Formula	Symmetry	System	Functional	Remark	Result
Li2TlAsSe3S	Cm	-	SCAN0	-	alloy formation enthalpy from the I-42m parent compounds Li2TlAsS4 and Li2TlAsSe4 1.833 meV atom⁻¹
zirconium vanadium germanide (ZrVGe)	I4/mmm	(001) face, film thickness 21.6 Å	PBEsol+SOC	-	DOS within ~0.2 eV of EF 0.641 states/eV per atom
Cu2HgSiS4	Pmn21	Mn substituting for Si, 1 in 4	HSE06 hybrid DFT	doubtful: the run may have ended in a false, metastable or unconverged electronic or spin state	substitutional energy 1.48 eV
Ta2SiGe	Pmm2	neutral Vac_Si center, 32-atom cell, μi = μi(pure element)	DFT (PBEsol)	-	energy of formation 2.74 eV
IrP2 (iridium diphosphide)	P2_1/c	(010) face, film thickness 8.7 Å	DFT (PBEsol)	-	vacuum work function 5.17 eV
titanium vanadium nickel silicide (TiV2NiSi2)	R-3m	(11-20) face, film thickness 7.4 Å	r2SCAN meta-GGA	-	mean NN distance 2.348 angstrom; slab thickness between the outermost nuclei 6.701 angstrom; minimum atomic pair distance r_min 2.266 angstrom
Ag-Au compound Ag7Au2	C2/m	-	r2SCAN meta-GGA	-	bulk modulus B0 113 GPa
Ti3Ni3Ge2Si	P-62m	neutral Ge vacancy, 27-atom cell, from the pure elements	r2SCAN meta-GGA	-	energy of formation 3.38 eV
TaTi5C4Si2	P-3m1	Ti-site vanadium (site 1 of 3), 1 of 20 replaced	r2SCAN+SOC	doubtful: it includes the strain energy of another functional's geometry	substitutional energy 0.65 eV
Nb-In compound Nb2In	I4/mmm	Cr_Nb center, 1 of 18 replaced	r2SCAN+rVV10	-	DOS within ~0.4 eV of EF 0.739 states/eV per atom
CuO (copper(II) oxide)	P4_2/mmc	Ti_Cu center, 1 of 16 replaced	r2SCAN meta-GGA	-	lattice parameter a 2.892 angstrom; length of lattice vector c 5.201 angstrom; doped-site bond distance d_avg, averaged over the 4 nearest neighbours 1.930 angstrom; relative change in volume per atom 1.354 %
La-Y-Co-In compound LaY3Co2In2	Cm	-	vdW-DF2	doubtful: it includes the strain energy of another functional's geometry	alloy formation enthalpy from the Cmcm parent compounds La2CoIn and Y2CoIn 15.14 meV atom⁻¹
Mg2Pt3Al	Cmmm	Cu substituting for Mg (site 3 of 3), 1 in 12	BEEF-vdW	-	substitutional energy 0.93 eV
yttrium zinc selenide (Y6ZnSe5)	C2/m	-	HSE06 hybrid DFT	-	computed band-gap energy 0.00 eV
Ag-In-Sn compound Ag3In2Sn2	C2/m	(110) face, film thickness 9.0 Å	HSE06 hybrid DFT	-	vacuum work function 4.26 eV
hafnium titanium molybdenum nitride (Hf2TiMoN2)	Amm2	(010) face, film thickness 7.5 Å	HISS	-	vacuum work function 3.72 eV